Calculated properties

bilayer of a-SiO2 on top of a-InGaZnO4, Si atom (bonded to 4 O at 1.57 to 1.70 Å; 0.1 Å into the amorphous InGaZnO4 from the interface) in a stack | PBEsol ΔSCF on HSE06 geometries (remark: atoms' shifts narrowly missed their lab check; one small model of the interface; the frozen core made Si's shifts 12% too large in test molecules; includes this model's interface dipole) | ΔE_B(Si 2p) referenced to the average line position inside the a-SiO2 layer -0.77 eV | initial-state ΔBE(Si 2p) vs. mean line in the a-SiO2 interior -0.33 eV | Si 2p binding-energy shift due to final-state effects (reference: average line inside the amorphous SiO2 film) -0.44 eV
rhombohedral YOF (R-3m), Ru on Y's site | DFT (r2SCAN) | QTAIM charge of the Ru atom with the defect in the -3 charge state 0.20 e
cubic Pd3In (Pm-3m) | r²SCAN+SOC (remark: not checked against measurements) | ρ₀ × λ, isotropic constant electron mean free path 10.2 ×10⁻¹⁶ Ω m²
hexagonal MoTe2, Ti_Mo defect | DD-RSH-CAM (remark: less sure for a partly filled d or f shell; this method missed its lab check) | (-/0) defect level above the top of the valence band 0.34 eV | (-/0) defect level below the bottom of the conduction band 0.80 eV | (2-/-) defect level above the top of the valence band 0.69 eV | (2-/-) defect level below the bottom of the conduction band 0.45 eV
bare TiN(100), ordered monolayer of the carboxylic acid C11H5F17O2 (R-COOH → RCOO* + ½ H2, R = 1H,1H,2H,2H-perfluorodecyl), 3.74 molecules per nm², 2 per cell | optB88-vdW on rev-vdW-DF2 geometries (remark: not checked against measurements; noisy by about 0.05 eV) | substrate workfunction (WF) before SAM deposition 3.20 eV
slab model of the tetragonal ZrO2 (101) surface (P42/nmc, free-standing, 5 cation layers), indexed in a 3.6 × 3.6 × 5.2 Å basis, double-sided replacement of oxygen with NH, 4 per side per 45 Å² cell | one-shot HSE06 on r²SCAN+rVV10 orbitals and geometries (remark: this method missed its lab check; sensitive to the arrangement of H; the k-mesh can miss a band edge) | E_vac − E_VBM(bulk) averaged over both surfaces 6.69 eV
gaseous CF3OCHF2⁺, doublet, cation of: difluoromethyl trifluoromethyl ether | ωB97X-D3(BJ) (remark: the ion is at best metastable) | zero point energy (ZPE) 1.044 eV
reactant complex of the gas-phase oxidative addition RhCp + NH3 → RhH(NH2)Cp, triplet electronic state | ωB97X-D3(BJ) | N–H distance (bond broken in the reaction) 1.01 Å | MBO(N–H) for the bond broken during the reaction 0.98 | Rh–N distance (bond formed in the reaction) 2.20 Å | Rh–N Mayer BO (bond made in the reaction) 0.34 | Rh–H distance (bond formed in the reaction) 2.70 Å | Rh–H Mayer BO (bond made in the reaction) 0.00
wurtzite AlN (P63mc), Pd_Al defect | hybrid DFT (HSE06) (remark: less sure for a partly filled d or f shell; the host's gap may be too narrow) | (0/+) defect level above the top of the valence band 1.13 eV | (0/+) defect level below the bottom of the conduction band 4.46 eV | (-/0) defect level above the top of the valence band 2.48 eV | (-/0) defect level below the bottom of the conduction band 3.12 eV | (2-/-) defect level above the top of the valence band 3.53 eV | (2-/-) defect level below the bottom of the conduction band 2.07 eV
gaseous Zr(NMe2)(OH)2⁺, cation of: (dimethylamido)dihydroxozirconium | ωB97M-V//ωB97X-D3(BJ) | spin degeneracy of the electronic ground state 1
Lu-substituted anatase TiO2 with 2 Lu on the Ti sublattice and 1 vacancy on the O sublattice per 16 f.u., most stable of the configurations tested, unstressed, P1 space group | r²SCAN+rVV10 (remark: not checked against measurements) | effective coordination number of Ti 5.7 | maximum atomic displacement of Ti relative to its ideal position 0.32 Å | maximum atomic displacement of O relative to its ideal position 0.49 Å
Mo(PF2)_ads → Mo_ads + PF2_ads on molybdenum (110) | r²SCAN+rVV10//rev-vdW-DF2 (remark: this method puts whole depositions too far uphill) | ΔE_r (each adsorbed species calculated separately) -0.13 eV
an extra Sr atom in amorphous Al2O3, charge 0, mean over cells' lowest sites | r²SCAN+rVV10 on r²SCAN geometries (remark: not checked against measurements; a learned potential made the glass; charge or spin leaves the guest in some cells; the glass settled further in some cells) | E_sol (ref. bulk Sr) 0.07 eV | solution energy relative to an isolated Sr atom -1.90 eV
reaction 2 Co(iPr-dad)2(g) + 9 Al(CH3)3(g) + 49/6 H2(g) → Co2Al9(s) + 76/9 CH3CHCH2(g) + 8 HCN(g) + 77/3 CH4(g), iPr-dad: 1,4-diisopropyl-1,4-diazabutadiene | optB88-vdW//rev-vdW-DF2 (remark: this method missed its lab check, putting depositions too far uphill) | reaction energy (electronic) -3.09 eV | free energy change of the reaction at 200 °C, 1 bar of each gas -17.48 eV | free energy change of the reaction at 300 °C, 1 bar of each gas -20.46 eV | free energy change of the reaction at 400 °C, 1 bar of each gas -23.36 eV
gas-phase dissociative ionization e⁻ + GaMe2(GeH3) → GaMe(GeH3)⁺ + CH3 + 2 e⁻ | PBE0-D3(BJ)//ωB97X-D3(BJ) (remark: not checked against measurements) | thermochemical threshold at 0 K 9.09 eV
cleavage of the WBr–Br bond in gas-phase WBr2 | CCSD(T)//ωB97X-D3(BJ) (remark: not checked against measurements) | bond dissociation energy at 0 K 3.86 eV
alpha-quartz SiO2 (P3221), (Ga_Si + H_i) complex, total magnetic moment 1 μB for q = -1 and 0 μB for q = -2, metastable configuration at q = -1 | DFT (r2SCAN) (remark: one charge is never the lowest (negative U); the pair isn't bound at some charges; this method missed its lab check) | (2-/-) defect level above the top of the valence band 4.84 eV | (2-/-) defect level below the bottom of the conduction band 1.76 eV
isolated neutral Co–Y diatomic system, pair energy minus the sum of the isolated-atom energies, lowest state found | scalar-relativistic ωB97M-V (remark: not checked against measurements) | energy relative to the separated atoms at R = 1.2 Å 34.04 eV | energy relative to the separated atoms at R = 1.3 Å 19.22 eV | energy relative to the separated atoms at R = 1.4 Å 10.26 eV | energy relative to the separated atoms at R = 1.5 Å 5.002 eV | energy relative to the separated atoms at R = 1.6 Å 2.051 eV | energy relative to the separated atoms at R = 1.8 Å -0.208 eV
rhombohedral Pb2ZrTiO6 (R3m), Ni_i defect, using elemental reference phases for the atomic chemical potentials | hybrid DFT (HSE06) (remark: a lower state may be missing; a hybrid suits this metal reservoir poorly; not checked against measurements) | formation energy E_f of the defect with charge 0 for a Fermi level at the top of the valence band 2.52 eV
m-HfO2, (Ti_Hf + N_i) complex, minimum-energy configuration at every charge state | DFT (r2SCAN) (remark: not checked against measurements) | relaxation volume in charge state -1 with the Fermi level at the valence band maximum 4.9 Å³ | relaxation volume for q = -1, E_F at the CBM 4.0 Å³ | slope of defect formation energy vs. (001) biaxial tensile strain, charge state -1, Fermi level at VBM 76 meV/% | strain coefficient of the formation energy for uniaxial stress along [100], tension positive, charge state q = -1, E_F = VBM -57 meV/%
amorphous In-Ga-Zn oxide (In:Ga:Zn = 2:1:1), Zn atom (bonded to 4 O; 3.21 Å from the defect) at an O vacancy (charge 0; the missing O was bonded to 1 In and 2 Ga; nearest metals Ga at 1.6 Å, Ga at 1.6 Å, In at 2.1 Å, Zn at 3.2 Å and In at 3.2 Å) | DFT (r2SCAN) (remark: not checked against measurements; a learned potential made the glass; with the core hole its sign may differ) | initial-state ΔBE(Zn 1s) vs. the Zn mean in the defect-free film 0.16 eV | initial-state chemical shift of the Zn 1s XPS binding energy from the same atom's defect-free value -0.03 eV
CH3NHCHCH2/CoSi(100) with mixed Co/Si termination | detailed balance with unit sticking on r²SCAN+rVV10//rev-vdW-DF2 (remark: the same calculation in rev-vdW-DF2 missed its lab check on binding energies; the slab's lower magnetic state isn't used) | log10 k_des (s⁻¹) at 200 °C -2.2 | log10 k_des (s⁻¹) at 300 °C 1.4 | log10 k_des (s⁻¹) at 400 °C 3.9
hydroxylated wurtzite ZnO(0001), with 5.6 bridging OH per nm², reaction OH* + aniline → NHPh* + H2O (surface group's replacement), 1.08 nm² cell | rev-vdW-DF2//r²SCAN+rVV10 (remark: not checked against measurements; a more strongly bound state lies off this path; the polar slab has an unscreened field; the product isn't quite the equation's) | activation barrier from the adsorbed state 0.32 eV | E_a,overall incl. desorption (largest energy increase from any state to a later one) 1.65 eV
cuprite (Cu2O), (Cl_O + V_O) complex, charge -1, atom: Cl with 5 Cu at 2.15 to 2.72 Å, part of the defect | r²SCAN ΔSCF (remark: such values missed their lab check, which had only other elements) | Cl 2p XPS chemical shift vs. Cl on the O site (q = +1) -3.90 eV | initial-state term of ΔE_B(Cl 2p) (reference: Cl on the O site, defect charge +1) -3.73 eV | final-state component of the Cl 2p CLS (vs. Cl_O with q = +1) -0.17 eV